Computed values

1. WMo2S2Se4 [Cm]: MS-B86bl calculated minimum vertical band gap 1.554 eV
2. BaCaSr2Zn2Bi4 [Cm]: HSE06 calculated minimum vertical band gap 0.276 eV